Calculated properties

[r2SCAN] Li1 Rb1 S1 (P4/nmm, #129): ΔEf = -1.39 eV per atom
[r2SCAN] Ni1 O3 Te1 (Pnma, #62): theoretical density = 6.71 g/cc, decomposition energy (negative if stable) = 44 meV atom⁻¹, cohesion energy = 4.18 eV per atom
[r2SCAN] Co2 Mn2 Zn1 (R3̄m, #166): average volume per atom = 12.7 Å³/atom
[r2SCAN+U] Ca1 Fe1 O3 (Pnma, #62): theoretical density = 4.46 g/cc, decomposition energy (negative if stable) = -18 meV atom⁻¹, electronic density of states at the Fermi level N(EF) = 0.06 per eV per atom
[r2SCAN] Nd2 Zn17 (R3̄m, #166): theoretical density = 7.70 g/cc, decomposition energy (negative if stable) = -7 meV atom⁻¹, electronic density of states at the Fermi level N(EF) = 0.20 per eV per atom
[HSE06] Ag1 S3 Ta1 (Cmcm, #63): calculated minimum direct band gap = 0.81 eV
[r2SCAN+rVV10] Br6 Pb1 Rb4 (R3̄c, #167): magnetization M = 0.00 μ_B/atom
[spin-polarised G0W0@HSE06] Cd1 Cr1 F4 (I4/mcm, #140), start: HSE06: E(lowest unoccupied d) − E_CBM (G₀W₀/HSE06) = 2.50 eV
[PBE] Ta5BAs3 (P63/mcm): G = 37 GPa, Young's modulus = 104 GPa
[r2SCAN+U] Cr2 F6 Rb1 (P2/m, #10): average volume per atom = 14.4 Å³/atom
[r2SCAN+D4] I2 Si1 (R3̄, #148): ΔEf = -0.33 eV per atom
[HSE06] Mg3CdS4 (Pmn21): calculated band gap = 3.86 eV